We ran r²SCAN on HSE06 geometries on the Sc_Mg–V_Mg pair in periclase (magnesium oxide) (charge +1, spin 1, about C2v symmetry, nucleus: O with 6 Mg at 2.06 to 2.13 Å, 2.94 Å from the atom with the most spin, mean of 2 alike) (remark: HSE06, which gave the structure, may spread the hole too far; in a test radical the isotropic part was over 25% off the all-electron value) and found that its isotropic part of the ¹⁷O hyperfine tensor is -1.56 MHz and its anisotropic ¹⁷O hyperfine coupling constant b (A∥ = a + 2b) is -2.76 MHz.

When the Al_La–V_O pair in hexagonal lanthana (charge +1, spin 1/2, on the O site with 6 La at a mean 2.73 Å, about Cs symmetry, nucleus: O with 1 Al at 1.80 Å and 3 La at 2.52 to 2.68 Å, 5.4 Å from the atom with the most spin, mean of 2 alike) is calculated with PBEsol on HSE06 geometries, the isotropic part of the ¹⁷O hyperfine tensor is -8.16 MHz, the anisotropic ¹⁷O hyperfine coupling constant b (A∥ = a + 2b) is -1.03 MHz, the oxygen-17 quadrupole coupling constant (QCC) is -1.38 MHz and the Voronoi spin population of the atom is 0.039 electrons.